First-principles data

Q: What does r2SCAN give for a neutral missing La atom (v_La) in CCr2LaSi2 (P4/mmm) (24-atom cell)?
A: The spin polarisation in the vicinity of the Fermi level is -3.78 % and the total spin magnetic moment of the cell is 11.7 μ_B.

Task: estimate the HSE06 result for neutral antisite Al on the Ni sublattice (Al_Ni) in Al12Ni (Im-3) (52-atom cell).
Answer: density of states within about 0.4 eV of the Fermi energy 0.320 states/eV per atom

Task: estimate the PET-OMat-S (machine-learned potential) result for PdNi2Ge2 (Pm).
Answer: K_0 145 GPa

Task: estimate the HSE06 result for a Cu2GeHgSTe3(0 1 0) slab (Cm) (8.5 Å film) (remark: doubtful: it includes the strain energy of another functional's geometry).
Answer: surface energy 0.33 J/m2

Task: estimate the PET-OMat-S (machine-learned potential) result for Ir4NiPt3Rh6 (P1).
Answer: transverse elastic wave velocity in the polycrystal 2.853 km s⁻¹ and Debye temperature Θ_D from the average sound velocity 389.9 K

Task: estimate the PBEsol result for InRhZnZr (F-43m).
Answer: ΔE_f -0.50 eV atom⁻¹

Q: What does HSE06 give for Rh-site In (In_Rh) in Rh3W (P63/mmc) (1 in 18) (remark: doubtful: the average over energy may be far from the value at the Fermi level itself, and can even change the other way)?
A: The density of states within about 0.4 eV of the Fermi energy is 0.471 states/eV per atom.

Q: What does HSE06 give for Bi4HfZr3 (Pmmn)?
A: The density of states within about 0.4 eV of the Fermi energy is 0.476 states/eV per atom.

In experiments on MgN2Si (Pna21), the band gap is 5.6 eV (X-ray emission and absorption).
Task: estimate the r2SCAN+SOC result for beta-NaFeO2-type MgN2Si.
Answer: calculated max. energy gap near E_F 4.779 eV and calculated HOMO-LUMO gap 4.779 eV

Q: What does vdW-DF3-opt2 give for Bi-site Pb (Pb_Bi) in BiMoTi4 (C2/m) (1 in 6)?
A: The density of states within about 0.4 eV of the Fermi energy is 0.923 states/eV per atom.

Task: estimate the r2SCAN result for a neutral missing Se atom (v_Se) (site 6 of 7) in CdSe7Zn6 (R3m) (42-atom cell, from the pure elements).
Answer: formation enthalpy 3.85 eV

Task: estimate the HISS result for a Hg4Se2Te3Zn(11-20) slab (R3m) (4.4 Å film).
Answer: calculated bandgap 2.35 eV

Q: What does HSE06 give for a (110) surface slab of Sn4Sr3Zn2 (about 9 Å thick (on the ordered crystal's own axes), with Ge for the outermost Sn)?
A: The WF is 3.09 eV.

Task: estimate the HISS result for the (101) surface of Sc3Mo4 (I4/mmm) (9.4 Å film).
Answer: WF 3.45 eV

Task: estimate the PET-OMat-S (machine-learned potential) result for the (010) surface of La3Pt4Ge2 (C2/m) (8.6 Å film).
Answer: surface energy 1.00 J/m2

Task: estimate the PBEsol result for the (11-20) surface of LaCo2 (P6/mmm) (9.7 Å film).
Answer: avg. NN distance r_NN 2.446 angstrom, distance between the top and bottom atomic planes of the slab 7.903 angstrom and shortest nearest-neighbor distance 2.156 angstrom